Calculated properties

Within PBEsol+U, monoclinic CsLaTi₂O₆ (C2/m) is found to have a calculated minimum vertical band gap of 3.735 eV.
tetragonal LaRhNiP₂ (I4̄m2) was studied in PBEsol, where its lowest optical-branch frequency at the BZ center (negative for an imaginary mode) equals 106.6 cm-1, its phonon resistivity ρ_ph perpendicular to c at T = 300 K equals 91.28 uOhm cm, its phonon-induced electrical resistivity in the c direction at 300 K equals 29.45 uOhm cm, its total EPC strength λ equals 1.005 and its electron mean free path at 300 K equals 3.710 nm.
MgSiO₃ post-perovskite (Cmcm) (ε_[010] = +2%, uniaxial) was studied in rigid-ion Morse (force field), where its strain energy equals 3.682 meV atom⁻¹ and its uniaxial tensile stress (negative in compression) equals 6.727 GPa.
RuSe2 (C2/m) (+1.2% shear strain between [001] and [010]) was studied in r2SCAN+D3(BJ), where its strain energy equals 0.651 meV atom⁻¹ and its τ_shear equals 0.855 GPa.
tetragonal BaZn₄GeSi₂ (P4/mmm) was studied in r2SCAN, where its DOS near E_F (about ±0.2 eV) equals 0.202 states/eV per atom.
Within r2SCAN, monoclinic BeZnCd₄S₆ (Cm) (remark: without LO-TO splitting) is found to have an ω_max(Γ) of 485 cm-1.
cubic CsK₂Bi (Fm3̄m) was studied in HSEsol, where its calculated band gap equals 0.85 eV.
triclinic BaAu₂HfSe₃S (P1) (at the lattice parameters of BaAg₂HfSe₃S) was studied in PBEsol, where its mean distance to the closest neighbouring atom equals 2.538 Å and its first-shell ⟨d⟩ at the Au site equals 2.799 Å.
Within HSE06, tetragonal WPtRh (P4/nmm) is found to have a calculated band gap of 0.00 eV.
orthorhombic Ag₂HgGeSe₂Te₂ (Fmm2) (under uniaxial strain of +3% in the [100] direction, other dimensions fixed) was studied in HSE06, where its calculated minimum vertical band gap equals 0.464 eV, its strain energy equals 4.851 meV atom⁻¹ and its uniaxial tensile stress (negative in compression) equals 1.653 GPa.
trigonal GaBAs₂ (P3m1) (under biaxial strain of -1.2% in the (0001) plane) was studied in HSE06, where its calculated band gap equals 0.68 eV.
Within HSE06, tetragonal SrGa₂S₄ (I422) is found to have an atomic volume of 23.9 A^3/atom.
Within LDA, monoclinic ZnGaAlS₂O₂ (C2) (under biaxial strain of -1% in the (001) plane) is found to have a strain energy of 1.864 meV atom⁻¹ and an average in-plane stress (tensile positive) of -1.921 GPa.
ZrVSi (P4/nmm) was studied in PBEsol, where its phonon resistivity ρ_ph perpendicular to c at T = 300 K equals 17.04 uOhm cm, its phonon-induced electrical resistivity in the c direction at 300 K equals 33.34 uOhm cm, its total EPC strength λ equals 0.270 and its electron mean free path at 300 K equals 8.160 nm.
Within PET-OMat-S (machine-learned potential), monoclinic AuAlS₂ (C2/c) (under biaxial strain of -1.5% in the (001) plane) is found to have an atomic volume of 19.1 A^3/atom.
double perovskite Ba₂InTaO₆ was studied in r2SCAN (remark: without LO-TO splitting), where its ω_max(Γ) equals 817 cm-1.